Simulation summary

According to ωB97X-D3(BJ), the gas-phase ligand exchange SiH2I2 + Al(N(CH3)2)3 → SiHI2N(CH3)2 + AlH(N(CH3)2)2 has a S(TS) − S(reactants) at 298 K and 1 bar, singlet path, reactants at infinite separation of -185.3 J/(mol K) and a zero-point energy contribution to the TS enthalpy on the singlet path relative to isolated reactants of 6.1 kJ mol⁻¹.
According to ωB97X-D3(BJ), the gas-phase ligand-exchange reaction RhCl₃ + BBr₃ → RhBrCl₂ + BBr₂Cl (remark: a ground state's spin is unsure) has a ΔS$_{TS}$ (298 K, 1 bar, singlet, step 2 of 2, vs. separated reactants) of -188.7 J/(mol K) and a zero-point correction to the barrier measured from the separated reactants for step 2 of 2 on the singlet pathway of 3.0 kJ mol⁻¹.
At the ωB97X-D3(BJ) level, the exchange reaction VCl$_{4}$(g) + Al(C$_{2}$H$_{5}$)$_{3}$(g) → V(C$_{2}$H$_{5}$)Cl$_{3}$(g) + Al(C$_{2}$H$_{5}$)$_{2}$Cl(g) shows a transition-state entropy at 298 K and 1 bar (relative to the separated reactants, doublet path) of -180.0 J/(mol K) and a zero-point contribution to the transition-state enthalpy (relative to the separated reactants, doublet path) of 5.8 kJ/mol.
According to ωB97X-D3(BJ), the exchange reaction InCl$_{3}$(g) + SiF$_{4}$(g) → InCl$_{2}$F(g) + SiClF$_{3}$(g) has a S(TS) − S(reactants) at 298 K and 1 bar, singlet path, reactants at infinite separation of -156.8 J/(mol K) and a zero-point energy contribution to the TS enthalpy on the singlet path relative to isolated reactants of 1.9 kJ mol⁻¹.